First-principles data

InAcTeSe (space group I-4m2) / rev-vdW-DF2 / V/N 35.5 Å³ per atom
Ni3Cr4V8Si (space group Cmmm) / DFT (r2SCAN) / modulus of rigidity 114 GPa / modulus of elasticity 283 GPa
Zn4SnO5 (space group Pca21) / r2SCAN+rVV10 / crystal density 5.64 g/cm3 / ΔE vs. competing phases 62 meV/atom / E_coh 4.01 eV atom⁻¹
(120) NiMnTi2Ge2 surface (space group Pmn2_1) / r2SCAN+rVV10 / E_surf 1.89 J m⁻²